Simulation summary

layer of (001)-oriented m-HfO<sub>2</sub> with an amorphous SiO<sub>2</sub> underlayer, Hf atom (bonded to 5 O at 1.95 to 2.12 Å; 2.1 Å from the defect's centre; 1.7 Å into the monoclinic HfO2 from the interface) at an O vacancy (charge +2; 0.8 Å into the monoclinic HfO2 from the interface) in a stack by PBEsol ΔSCF on HSE06 geometries (remark: atoms' shifts narrowly missed their lab check; one small model of the interface; the frozen core made Hf's shifts 21% too large in test molecules) -> final-state (screening) part of the Hf 4f shift (relative to the mean line inside the monoclinic HfO2 without the defect) 0.09 eV